[LAK on r2SCAN geometries] amorphous InGaO_x (In/Ga = 1/1), In atom (neighbours O at 2.05, 2.11, 2.24 and 2.26 Å; nearest metal Ga at 2.93 Å; 1.87 Å from the defect) with the most spin in its sphere at an O vacancy (charge +1; the missing O was bonded to 3 In and 1 Ga; nearest metals In at 1.9 Å, In at 2.1 Å, Ga at 2.4 Å, In at 2.6 Å and In at 3.8 Å) (remark: not checked against measurements; a learned potential made the glass; the isotropic part lacks core polarization; this form is never the stable one in HSE06): ¹¹⁵In isotropic hyperfine coupling constant = 3180 MHz, smallest-magnitude principal value of the ¹¹⁵In hyperfine tensor = 3082 MHz, ¹¹⁵In hyperfine coupling tensor principal component (intermediate in magnitude) = 3086 MHz, ¹¹⁵In HFCC (largest-magnitude principal component) = 3374 MHz
[PBEsol ΔSCF on r2SCAN geometries] amorphous HfO2 sandwiched between TaN(001) electrodes with 4.8 additional O atoms/nm², O atom (bonded to 2 Ta at 2.01 to 2.09 Å and 1 Hf at 2.14 Å; 1.7 Å into the amorphous HfO2 from the electrode's outer plane) in a stack (remark: atoms' shifts narrowly missed their lab check; one small model of the interface; the stack has a lower, rebuilt form; the shift's zero is unsure by a few tenths of an eV): O 1s core-level shift with respect to the mean binding energy in a-HfO2 3–5.5 Å from the metal = -0.31 eV, O 1s core-level shift in the initial-state approximation with respect to the mean line in the amorphous HfO2 between 3 and 5.5 Å from the metal = 0.18 eV, final-state contribution to the O 1s core-level shift relative to the mean line in amorphous HfO2 3 to 5.5 Å from the metal = -0.49 eV
[HSE06-D3//r2SCAN+rVV10] SiMe2(NMe2)2 adsorbed on hydroxylated wurtzite ZnO(10-10), with 3.0 terminal OH, 3.0 bridging OH and 3.0 H2O per nm², molecularly adsorbed at 0.75 per nm² (remark: not checked against measurements): adsorption energy E_ads (negative = exothermic) = -0.79 eV
[rev-vdW-DF2] pristine AlN(10-10), ordered monolayer of the thiol C8H18S (R-SH → RS* + H*, R = octyl, H* on a surface anion), 2.59 molecules/nm², 2 per cell (remark: this kind of calculation missed its lab check): adlayer thickness from the outermost atom of the uncoated surface to that of the adsorbates, disregarding hydrogen = 6.9 angstrom
[optB88-vdW//rev-vdW-DF2] the reaction PO* → O* + P* on Mo(321) (remark: not checked against measurements): energy of reaction with all species adsorbed separately = -1.47 eV
[transition-state theory on HSE06-D3(BJ)//r2SCAN+rVV10] hydroxylated m-ZrO2(-111) surface (4.5 bridging OH/nm²), MoO2Cl2 adsorbed on a full inhibitor layer of bis(dimethylamino)dimethylsilane (bound by SiMe2(NMe2)2 + H* → SiC4H12N* + C2H7N; 2.3 per nm²), less one molecule per cell,, slab cell with a surface area of 1.33 nm² (remark: not checked against measurements; with estimated vibrations): Arrhenius activation energy of molecular desorption at 400 °C = 2.94 eV, log10 of the molecular desorption rate constant in s⁻¹ at 250 °C = -9.7, log10 of the molecular desorption rate constant in s⁻¹ at 400 °C = -3.3, log10 of the molecular desorption rate constant in s⁻¹ at 550 °C = 0.7
[r2SCAN+rVV10] a shorted capacitor of wurtzite Al0.67Sc0.33N (0001) between Ti-ended TiN(111) electrodes, 8 cation planes thick, ordered alloy with zigzag chains of the rarer cation, rock-salt TiN strained to fit the film, abrupt single-domain model, with 2/3 N added for each outermost cation at its top interface, polarized toward the top interface, planes counted from the interface that the polarization points away from (remark: not checked against measurements; the electrode is strained by up to 5.6%): DOS(EF) of cation plane 1 = 0.070 per eV per cation, DOS(EF) of cation plane 2 = 0.0076 per eV per cation, DOS(EF) of cation plane 3 = 0.00087 per eV per cation, DOS(EF) of cation plane 4 = 9.6e-05 per eV per cation, DOS(EF) of cation plane 5 = 9.7e-05 per eV per cation, DOS(EF) of cation plane 6 = 0.00033 per eV per cation
[DFT-HSE06] ordered Hf0.5Zr0.5O2 (Pc), aluminum–carbon complex (Al_Zr–C_O), chemically ordered alloy, most stable configuration at every charge state (remark: not checked against measurements): relaxation volume in charge state 0 = 4.1 Å³